Calculated properties

compound; space group; case; method; remark; result
Sr2AuCu; Fm-3m; -; r²SCAN; -; "lowest optical-branch frequency at the BZ center (negative for an imaginary mode) 54.76 1/cm; total EPC strength λ 0.431; electron mean free path at 300 K 7.263 nm"
CaTe; P6_3/mmc; at 1.5 GPa, started as NiAs type; LDA; -; calculated Eg^dir 1.732 eV
BeCdSn2SbAs3; Cm; -1.2% biaxial strain in the (001) plane; r²SCAN; -; V/N 26.2 Å^3/atom
K2TiTaO6; Fm-3m; -; MS2; -; V/N 12.5 Å^3/atom
Ti8PbGe3; Imm2; at 2.5 GPa; r²SCAN; -; calculated E_gap 0.00 eV
In3AsS3; Cm; -; PBEsol; -; lowest optical-branch frequency at the BZ center (negative for an imaginary mode) 26.82 1/cm
YAlI4; C2/m; -; DD-RSH-CAM; -; calculated Eg^dir 1.670 eV
Pt3SeS3Te2; P3m1; +1.2% biaxial strain in the (0001) plane; optB88-vdW; -; mean density of states in a window of roughly ±0.2 eV centred on EF 0.400 states/eV per atom
ZrNb3O6; R-3; -; SevenNet-0 (machine-learned potential); -; "elastic stiffness c44 54.41 GPa; polycrystalline Poisson's ratio ν (Hill average) 0.337; aggregate compressional wave velocity VP 5.795 km s⁻¹; transverse acoustic velocity vT in polycrystalline form 2.872 km s⁻¹; θD from elastic constants 393.8 K"
Ni2Sn; Fd-3m; -; BEEF-vdW; without LO-TO splitting; highest Γ-point phonon frequency 309 1/cm
Mg3Rh2CuIn3; P-62m; -; r²SCAN; -; "crystallographic density Dx 7.264 g/cm³; average nearest-neighbor distance ⟨dNN⟩ 2.730 angstrom; a-axis length 7.550 angstrom; c-axis lattice parameter 3.180 angstrom; average Cu-site bond length (11 nearest neighbors) 2.803 angstrom"
Hf4AuC2As; P-6m2; -; PBEsol; -; E_form -0.89 eV/atom
Zr3ZnAl2; P4/mmm; -; PET-MAD-S 1.6 (machine-learned potential); -; E_form -0.45 eV/atom
Cs2TeN2; R-3m; -; AM05; -; E_form -0.77 eV/atom
zinc-blende BeSe; -; +1% biaxial strain in the (001) plane; LDA; -; "energy difference ΔE with respect to the unstrained lattice 1.487 meV per atom; mean in-plane normal stress in the tension-positive convention 1.431 GPa"
Y3SbSe2; Immm; -; MACE-MPA-0 (machine-learned potential); -; V/N 26.0 Å^3/atom
GaBr2I; P6_3/mmc; -1% biaxial strain in the (11-20) plane; r²SCAN; -; "a-axis length 4.676 angstrom; c-axis lattice parameter 17.07 angstrom; crystallographic density Dx 3.599 g/cm³; average nearest-neighbor distance ⟨dNN⟩ 2.824 angstrom; shortest bond length from Ga to its first coordination sphere 3.126 angstrom; longest Ga bond length in the first coordination shell 3.134 angstrom"
MoP2; C2/m; -3% biaxial strain in the (001) plane; PBEsol; -; lowest optical-branch frequency at the BZ center (negative for an imaginary mode) 193.4 1/cm
Sb3Al3N2As4; P3m1; -; PBEsol; -; mean density of states in a window of roughly ±0.4 eV centred on EF 0.345 states/eV per atom
CsNaOsO4; I-4; -; r2SCAN+D3(BJ); -; E_form -1.45 eV/atom
NbPd2; I4/mmm; -; HSEsol; without LO-TO splitting; highest Γ-point phonon frequency 222 1/cm
HfMoN2; P-6; -; PBEsol; -; "elastic stiffness c33 608.1 GPa; elastic stiffness c44 163.6 GPa; polycrystalline Poisson's ratio ν (Hill average) 0.267; aggregate compressional wave velocity VP 6.730 km s⁻¹; transverse acoustic velocity vT in polycrystalline form 3.796 km s⁻¹; θD from elastic constants 559.7 K"
CsSrCO3F; P-6m2; -; r²SCAN; -; "a-axis length 5.364 angstrom; c-axis lattice parameter 4.944 angstrom; crystallographic density Dx 4.038 g/cm³; average nearest-neighbor distance ⟨dNN⟩ 1.880 angstrom"
NbNS; P21/c; -; r²SCAN; -; V/N 14.0 Å^3/atom